First-principles data

CH3O* → HCHO* + H* on Ru(10-15) by harmonic transition-state theory on RPBE//rev-vdW-DF2 => log10(k_f/s⁻¹) at 200 °C 6.8, log10(k_f/s⁻¹) at 300 °C 7.7, log10(k_f/s⁻¹) at 400 °C 8.4, lg(k_rev/s⁻¹) at 300 °C, site-normalised, unit coverages 6.6
reaction MoCp(CO)2(NO)* → Mo(CO)2(NO)* + (Cp)* on Mo(110) precovered with 1.1 (Cp) per nm², cell cross-section 1.75 nm^2 by harmonic transition-state theory on optB88-vdW//rev-vdW-DF2 (remark: the same calculation in rev-vdW-DF2 missed its lab check on clean surfaces' barriers; it may split as it lands; DFT didn't follow the whole path; may be too fast, as any rise to the separated fragments isn't counted) => log10(k_f/s⁻¹) at 200 °C -13.6, log10(k_f/s⁻¹) at 300 °C -8.8, log10(k_f/s⁻¹) at 400 °C -5.4
reaction Rh(PF3)* → Rh* + PF3* on Rh(111) precovered with 3.0 PF3 per nm², cell cross-section 1.01 nm^2 by harmonic transition-state theory on rev-vdW-DF2 (remark: this method missed its lab check on clean surfaces' barriers; the layer rearranges into a higher form than its reference, and a lower one may exist; no saddle, and the path may rise further) => log10(k_f/s⁻¹) at 200 °C 8.1, log10(k_f/s⁻¹) at 300 °C 8.8, log10(k_f/s⁻¹) at 400 °C 9.3, lg(k_rev/s⁻¹) at 300 °C, site-normalised, unit coverages 8.0